{"formula": "zinc-blende GaP", "sg": "F-43m", "case": "vacancy of Ga next to a vacancy of P, charge +2, spin 1, about Cs symmetry, nucleus: P with 4 Ga at 2.36 to 2.37 Å, 7.63 Å from the atom with the most spin, mean of 2 alike", "xc": "r²SCAN on HSE06 geometries", "remark": "the isotropic part lacks core polarization", "isotropic ³¹P hyperfine coupling constant [MHz]": 17.5, "b(³¹P) (A∥ = a + 2b) [MHz]": 6.85}